Simulation summary

Within PET-OMat-S (machine-learned potential), the (100) facet of ordered SrZr<sub>0.5</sub>Ti<sub>0.5</sub>O<sub>3</sub> (No. 87) (5.7 Å thick film) is found to have a γ<sub>surf</sub> of 0.8 J m⁻².
The (0001) surface of beta-Sn3N4 (P63/m) (6.9 Å film) was studied in BLYP (remark: doubtful: it includes the strain energy of another functional's geometry), where its γ<sub>surf</sub> equals 1.4 J m⁻².
The (11-20) facet of TaP (No. 187) (8.3 Å thick film) was studied in DFT (LDA) (remark: doubtful: it includes the strain energy of another functional's geometry), where its γ<sub>surf</sub> equals 2.9 J m⁻².
The (11-20) facet of InGa<sub>2</sub>SbAs<sub>2</sub> (No. 156) (6.3 Å thick film) was studied in DFT (LDA), where its γ<sub>surf</sub> equals 0.7 J m⁻².
The (110) facet of bct Sn (No. 139) (10.3 Å thick film) was studied in DFT-PBE, where its γ<sub>surf</sub> equals 0.3 J m⁻². In the lab, Sn (I41/amd) shows a mean surface energy of 0.68 J/m² (polycrystal).
Within DFT-PBEsol, the (110) facet of cubic Na<sub>2</sub>S (13.9 Å thick film) (remark: doubtful: it includes the strain energy of another functional's geometry) is found to have a γ<sub>surf</sub> of 0.4 J m⁻².
Within DFT-PBEsol, the (110) surface of HfZrO4 (I41/a) (3.6 Å film) is found to have a γ<sub>surf</sub> of 1.0 J m⁻².
The (110) surface of tetragonal WSi2 (I4/mmm) (11.3 Å film) was studied in DFT-PBEsol, where its γ<sub>surf</sub> equals 2.6 J m⁻².